Computed values

Calculations on a Ga-for-In substitution in AsInMo<sub>6</sub> (Pm-3) (1 in 4) with PBEsol yield an energy of substitution of -1.5 eV.

Calculations on a Cl-for-N substitution (next to 6 Mo) in ordered W<sub>0.25</sub>Mo<sub>0.75</sub>N (P-6m2) (1 in 16) with LAK (remark: doubtful: it includes the strain energy of another functional's geometry) yield an energy of substitution of 4.7 eV.

With r2SCAN+D3(BJ), we obtain for a Ta-for-Zr substitution in Se<sub>6</sub>TiZr<sub>2</sub> (C2/m) (1 in 6) an energy of substitution of 2.1 eV.

With r2SCAN+rVV10, we obtain for a Fe-for-Al substitution (site 7 of 7) in Al<sub>13</sub>Os<sub>4</sub> (P-1) (1 in 26) (remark: doubtful: it includes the strain energy of another functional's geometry) an energy of substitution of 0.8 eV.

Calculations on Al substituting for In in CdIn2O4 (I41/amd) (1 in 8) with PBE yield an energy of substitution of -3.1 eV.

With revPBE, we obtain for Se substituting for As (next to 3 Al and 1 Ga) in Ga2AlAs2Sb (P3m1) (1 in 8) (remark: doubtful: it includes the strain energy of another functional's geometry) an energy of substitution of 0.2 eV.

With PBE, we obtain for a Bi-for-Ti substitution in tetragonal perovskite lead titanate (1 in 6) an energy of substitution of 7.3 eV.

Calculations on a C-for-N substitution (site 3 of 4) in ordered Al<sub>0.5</sub>In<sub>0.5</sub>N (Cm) (1 in 16) with PET-OMAD-S (machine-learned potential) yield an energy of substitution of 3.5 eV.

Calculations on S substituting for Se in Ca6Pb2NSe (Fm-3m) (1 in 4) with SevenNet-0 (machine-learned potential) yield an energy of substitution of -0.7 eV.

With PET-OMAD-S (machine-learned potential), we obtain for a substitutional Ge impurity in gallium (Ga) (Cmce) (1 in 32) an energy of substitution of 0.2 eV.

Calculations on a W-for-Nb substitution in ordered Ta<sub>0.5</sub>Nb<sub>0.5</sub>Al<sub>3</sub> (P4/mmm) (1 in 4) with PBEsol yield an energy of substitution of 1.2 eV.

Calculations on Ni substituting for Cr in Sr3CrN3 (P63/m) (1 in 4) with PBE yield an energy of substitution of 2.5 eV.

With PBE, we obtain for a Bi-for-Sb substitution (6-fold site) in GeSb<sub>4</sub>Te<sub>4</sub> (P-3m1) (1 in 16) an energy of substitution of -0.2 eV.

Calculations on a Zn-for-Fe substitution in Al<sub>2</sub>Fe<sub>4</sub>VW (P4/mmm) (1 in 16) with PBEsol yield an energy of substitution of 1.4 eV.

With MACE-MPA-0 (machine-learned potential), we obtain for a Sb-for-Si substitution (site 3 of 4) in silicon carbide (SiC) (Cm) (1 in 16) an energy of substitution of 2.6 eV.

With PBE, we obtain for an Ag-for-Au substitution in AuCoGe<sub>2</sub>Ti<sub>2</sub> (Pmn2<sub>1</sub>) (1 in 4) (remark: doubtful: it includes the strain energy of another functional's geometry) an energy of substitution of 0.5 eV.

Calculations on an Al-for-In substitution (next to 3 P and 1 Sb) in ordered InP<sub>0.5</sub>As<sub>0.25</sub>Sb<sub>0.25</sub> (R3m) (1 in 16) with r2SCAN+D3(BJ) (remark: doubtful: it includes the strain energy of another functional's geometry) yield an energy of substitution of -0.2 eV.

With PBE+D3(BJ), we obtain for a Ge-for-Ga substitution (next to 1 Ga and 3 Se) in ordered GaSe<sub>0.5</sub>S<sub>0.5</sub> (P-6m2) (1 in 16) (remark: doubtful) an energy of substitution of 1.6 eV.

With PBE+D3, we obtain for an I-for-Te substitution (site 1 of 2) in Cd<sub>6</sub>S<sub>3</sub>SeTe<sub>2</sub> (P3m1) (1 in 6) (remark: doubtful: it includes the strain energy of another functional's geometry) an energy of substitution of 0.2 eV.

With LAK, we obtain for Bi substituting for W in WMoSeTe3 (P3m1) (1 in 4) (remark: doubtful: it includes the strain energy of another functional's geometry) an energy of substitution of 3.7 eV.

With optB88-vdW, we obtain for In substituting for Si in TiSi (Cmmm) (under +0.8% of biaxial strain in the (010) plane, 1 in 16) (remark: doubtful: it includes the strain energy of another functional's geometry) an energy of substitution of 1.2 eV.

With PBEsol, we obtain for In substituting for Si in YFe2Si2 (I4/mmm) (1 in 10) an energy of substitution of 2.9 eV.

Calculations on an As-for-Se substitution in antimony selenoiodide (SbSeI) (Pnma) (1 in 8) with PBE+D3(BJ) yield an energy of substitution of 1.4 eV.

Calculations on Ni substituting for Co in CoTe2 (Pnnm) (1 in 8) with MACE-MPA-0 (machine-learned potential) yield an energy of substitution of 0.0 eV.